PBEsol on rescaled r2SCAN geometries predicts that an additional N atom in a-TaN (averaged over supercells, no ZPE correction) (remark: not checked against measurements; the glass itself settled at a site, which makes this unsure; a most stable site has a host atom moved to another place, and a lower one may have been missed; a learned potential made the glass) has a solution energy at the most stable site (per atom, from N2 gas) of -1.94 eV.
r2SCAN gives an extra H atom in amorphous Pd80Si20 (in one cell, at the most stable site, with nearby atoms Pd 1.78, Pd 1.81, Pd 1.85, Pd 1.87 Å away, without zero-point energy) (remark: this method missed its lab check on diffusion barriers; a learned potential made the glass) a solution energy at the most stable site (per atom, from H2 gas) of -0.15 eV.
PBEsol on rescaled r2SCAN geometries gives an additional H atom in a-Ti<sub>35</sub>Si<sub>22</sub>N<sub>43</sub> (one cell, deepest site, neighbors: Ti (1.84 Å), Ti (1.84 Å), Ti (1.93 Å), ZPE excluded) (remark: not checked against measurements; a learned potential made the glass) a solution energy at the most stable site (per atom, from H2 gas) of -0.32 eV.
RPBE on rescaled r2SCAN geometries gives an additional O atom in a-Ru<sub>37</sub>Ta<sub>37</sub>N<sub>26</sub> (in one cell, at the most stable site, with nearby atoms Ta 1.98, Ta 2.03, Ta 2.03, Ru 2.13 Å away, without zero-point energy) (remark: not checked against measurements; a learned potential made the glass) a solution energy at the most stable site (per atom, from triplet O2 gas) of -2.40 eV.
r2SCAN gives an extra C atom in amorphous Ta2N (mean over cells, without zero-point energy) (remark: not checked against measurements; a learned potential made the glass) a solution energy at the most stable site (per atom, from diamond) of -1.29 eV.
RPBE on rescaled r2SCAN geometries predicts that an additional F atom in a-Ta<sub>36</sub>Si<sub>14</sub>N<sub>50</sub> (in one cell, at the most stable site, with nearby atoms Si 1.70, Ta 2.20, N 2.45 Å away, without zero-point energy) (remark: not checked against measurements; a cell of the glass isn't fully settled; a learned potential made the glass) has a solution energy at the most stable site (per atom, from F2 gas) of -3.23 eV.
r2SCAN predicts that an extra F atom in amorphous Ru50Ta50 (in one cell, at the most stable site, with nearby atoms Ta 2.15, Ta 2.16, Ru 2.28, Ta 2.28, Ta 2.68 Å away, without zero-point energy) (remark: not checked against measurements; a learned potential made the glass) has a solution energy at the most stable site (per atom, from F2 gas) of -2.01 eV.
RPBE on rescaled r2SCAN geometries gives an additional N atom in a-WN (before zero-point correction, for one supercell, atom in its lowest-energy position 2.00 Å, 2.05 Å, 2.06 Å and 2.15 Å from four nearby W atoms) (remark: not checked against measurements; a learned potential made the glass) a solution energy at the most stable site (per atom, from N2 gas) of -0.04 eV.
PBEsol on rescaled r2SCAN geometries gives an additional N atom in a-Ti<sub>42</sub>Si<sub>8</sub>N<sub>50</sub> (in one cell, at the most stable site, with nearby atoms Si 1.84, Ti 2.00, Ti 2.03, Ti 2.12, Ti 2.20 Å away, without zero-point energy) (remark: not checked against measurements; a learned potential made the glass) a solution energy at the most stable site (per atom, from N2 gas) of -2.38 eV.
r2SCAN gives an extra N atom in amorphous Ta36Si14N50 (in one cell, at the most stable site, with nearby atoms Si 1.76, Ta 2.03, Ta 2.10, Ta 2.25 Å away, without zero-point energy) (remark: not checked against measurements; the glass itself settled at a site, which makes this unsure; a learned potential made the glass) a solution energy at the most stable site (per atom, from N2 gas) of -1.68 eV.
PBEsol on rescaled r2SCAN geometries predicts that an additional H atom in a-Ti<sub>37</sub>Al<sub>27</sub>C<sub>36</sub> (before zero-point correction, for one supercell, atom in its lowest-energy position 1.92 Å, 1.94 Å, 1.98 Å and 2.42 Å from four nearby Ti atoms) (remark: not checked against measurements; a learned potential made the glass) has a solution energy at the most stable site (per atom, from H2 gas) of -0.57 eV.
RPBE on rescaled r2SCAN geometries predicts that an extra H atom in amorphous TaN (mean over cells, without zero-point energy) (remark: not checked against measurements; a learned potential made the glass) has a solution energy at the most stable site (per atom, from H2 gas) of -0.17 eV.
r2SCAN gives an extra N atom in amorphous Ta2N (in one cell, at the most stable site, with nearby atoms Ta 2.10, Ta 2.11, Ta 2.15, Ta 2.17, Ta 2.20, Ta 2.22 Å away, without zero-point energy) (remark: not checked against measurements; a learned potential made the glass) a solution energy at the most stable site (per atom, from N2 gas) of -2.67 eV.
r2SCAN predicts that an additional F atom in a-Ti<sub>35</sub>Al<sub>15</sub>N<sub>50</sub> (in one cell, at the most stable site, with nearby atoms Al 1.84, Ti 2.15, Ti 2.35, Ti 2.47 Å away, without zero-point energy) (remark: not checked against measurements; a learned potential made the glass) has a solution energy at the most stable site (per atom, from F2 gas) of -5.12 eV.
RPBE on rescaled r2SCAN geometries gives an additional O atom in a-Al<sub>60</sub>Ti<sub>40</sub> (averaged over supercells, no ZPE correction) (remark: not checked against measurements; a learned potential made the glass) a solution energy at the most stable site (per atom, from triplet O2 gas) of -4.18 eV.
r2SCAN predicts that an extra H atom in amorphous W2N (in one cell, at the most stable site, with nearby atoms W 1.94, W 1.96, W 1.98 Å away, without zero-point energy) (remark: not checked against measurements; a learned potential made the glass) has a solution energy at the most stable site (per atom, from H2 gas) of -0.31 eV.
RPBE on rescaled r2SCAN geometries gives an extra F atom in amorphous MoN (in one cell, at the most stable site, with nearby atoms Mo 2.14, Mo 2.16, N 2.53 Å away, without zero-point energy) (remark: not checked against measurements; a learned potential made the glass) a solution energy at the most stable site (per atom, from F2 gas) of -2.79 eV.
r2SCAN gives an additional Cl atom in a-WSi<sub>2</sub> (in one cell, at the most stable site, with nearby atoms W 2.38, W 2.45, Si 2.92 Å away, without zero-point energy) (remark: not checked against measurements; a site's energy may be too low, if the glass itself settled; a most stable site has a host atom moved to another place, and a lower one may have been missed; a learned potential made the glass) a solution energy at the most stable site (per atom, from Cl2 gas) of 0.81 eV.
r2SCAN predicts that an extra F atom in amorphous Ti35Si22N43 (mean over cells, without zero-point energy) (remark: not checked against measurements; the glass itself settled at a site, which makes this unsure; a learned potential made the glass) has a solution energy at the most stable site (per atom, from F2 gas) of -4.40 eV.
RPBE on rescaled r2SCAN geometries gives an additional F atom in a-Ti<sub>37</sub>Al<sub>27</sub>C<sub>36</sub> (in one cell, at the most stable site, with nearby atoms Al 1.82, Ti 2.12, Ti 2.16 Å away, without zero-point energy) (remark: not checked against measurements; a cell of the glass isn't fully settled; a learned potential made the glass) a solution energy at the most stable site (per atom, from F2 gas) of -3.51 eV.
RPBE on rescaled r2SCAN geometries gives an additional H atom in a-WSi<sub>2</sub> (in one cell, at the most stable site, with nearby atoms W 1.78, Si 1.79, Si 2.55 Å away, without zero-point energy) (remark: not checked against measurements; a learned potential made the glass) a solution energy at the most stable site (per atom, from H2 gas) of 0.11 eV.
PBEsol on rescaled r2SCAN geometries gives an additional H atom in a-Ta<sub>2</sub>N (averaged over supercells, no ZPE correction) (remark: not checked against measurements; a learned potential made the glass) a solution energy at the most stable site (per atom, from H2 gas) of -0.70 eV.
RPBE on rescaled r2SCAN geometries predicts that an additional O atom in a-Ta<sub>4</sub>N<sub>5</sub> (one cell, deepest site, neighbors: Ta (1.96 Å), Ta (2.12 Å), Ta (2.14 Å), ZPE excluded) (remark: not checked against measurements; a most stable site has a host atom moved to another place, and a lower one may have been missed; a learned potential made the glass) has a solution energy at the most stable site (per atom, from triplet O2 gas) of -3.71 eV.
RPBE on rescaled r2SCAN geometries gives an extra C atom in amorphous Ru50Ta50 (in one cell, at the most stable site, with nearby atoms Ru 2.11, Ta 2.13, Ru 2.15, Ta 2.15, Ta 2.19, Ta 2.26 Å away, without zero-point energy) (remark: not checked against measurements; a learned potential made the glass) a solution energy at the most stable site (per atom, from diamond) of -0.74 eV.
RPBE on rescaled r2SCAN geometries gives an extra O atom in amorphous Ti35Si22N43 (in one cell, at the most stable site, with nearby atoms Si 1.71, Ti 2.09, Ti 2.14, Ti 2.17, Ti 2.30 Å away, without zero-point energy) (remark: not checked against measurements; a site's energy may be too low, if the glass itself settled; a most stable site has a host atom moved to another place, and a lower one may have been missed; a learned potential made the glass) a solution energy at the most stable site (per atom, from triplet O2 gas) of -3.75 eV.
RPBE on rescaled r2SCAN geometries gives an additional O atom in a-Ta<sub>50</sub>N<sub>32</sub>O<sub>18</sub> (before zero-point correction, for one supercell, atom in its lowest-energy position 1.95 Å, 2.05 Å, 2.19 Å and 2.44 Å from four nearby Ta atoms) (remark: not checked against measurements; a learned potential made the glass) a solution energy at the most stable site (per atom, from triplet O2 gas) of -3.26 eV.
PBEsol on rescaled r2SCAN geometries predicts that an additional C atom in a-Ti<sub>42</sub>Si<sub>8</sub>N<sub>50</sub> (averaged over supercells, no ZPE correction) (remark: not checked against measurements; a site's energy may be too low, if the glass itself settled; a learned potential made the glass) has a solution energy at the most stable site (per atom, from diamond) of -0.54 eV.
RPBE on rescaled r2SCAN geometries gives an additional H atom in a-Ti<sub>35</sub>Al<sub>15</sub>N<sub>50</sub> (in one cell, at the most stable site, with nearby atoms Al 1.72, Al 1.87, Ti 2.24 Å away, without zero-point energy) (remark: not checked against measurements; a learned potential made the glass) a solution energy at the most stable site (per atom, from H2 gas) of -0.41 eV.
r2SCAN gives an extra C atom in amorphous W2N (in one cell, at the most stable site, with nearby atoms W 2.04, W 2.10, W 2.21, W 2.30, W 2.30, W 2.37 Å away, without zero-point energy) (remark: not checked against measurements; the glass itself settled at a site, which makes this unsure; a learned potential made the glass) a solution energy at the most stable site (per atom, from diamond) of -0.62 eV.
RPBE on rescaled r2SCAN geometries gives an additional Cl atom in a-Ti<sub>37</sub>Al<sub>27</sub>C<sub>36</sub> (averaged over supercells, no ZPE correction) (remark: not checked against measurements; a site's energy may be too low, if the glass itself settled; a most stable site has a host atom moved to another place, and a lower one may have been missed; a learned potential made the glass) a solution energy at the most stable site (per atom, from Cl2 gas) of -0.18 eV.
r2SCAN gives an additional H atom in a-Ta<sub>50</sub>N<sub>32</sub>O<sub>18</sub> (averaged over supercells, no ZPE correction) (remark: not checked against measurements; a learned potential made the glass) a solution energy at the most stable site (per atom, from H2 gas) of -0.64 eV.
RPBE on rescaled r2SCAN geometries gives an extra H atom in amorphous Ir45Ta55 (mean over cells, without zero-point energy) (remark: the same calculation in r2SCAN missed its lab check on diffusion barriers; a learned potential made the glass) a solution energy at the most stable site (per atom, from H2 gas) of -0.26 eV.